DFT results

| crystal | space group | system | experimental value | method | result |
|---|---|---|---|---|---|
| NiIn2 | I4/mcm | - | - | PET-OMat-S (machine-learned potential) | E_f -0.12 eV/atom |
| In2CCl2 | P-3m1 | - | - | r2SCAN meta-GGA | calculated min. direct gap 1.197 eV |
| alpha-Bi2O3 | P21/c | at 5 GPa | Bi2O3 (P21/c) at ambient pressure: band gap 2.9 eV | r2SCAN meta-GGA | calculated bandgap energy 2.57 eV |
| Li2ZnBrCl3 | Cm | - | - | GGA-PBEsol | E_f -1.52 eV/atom |
| HfMn3CuZn | R3m | - | - | LAK | calculated bandgap energy 0.00 eV |
| TaIrSi | F-43m | ε_biax = -2.25% in the (001) plane, all other strains zero | - | PET-MAD-S 1.6 (machine-learned potential) | energy difference ΔE with respect to the unstrained lattice 26.90 meV per atom; half-trace of the in-plane stress tensor (compression negative) -11.51 GPa |
| Sc2SbSe | R3m | - | - | DFT-LDA | atomic volume 21.8 Å³/atom |
| Ag2HgSnS4 | I-42m | uniaxial [001] strain of -0.5% | - | GGA-PBEsol | wavenumber of the lowest-lying optical phonon at the Brillouin zone centre (negative if imaginary) 26.72 cm^-1 |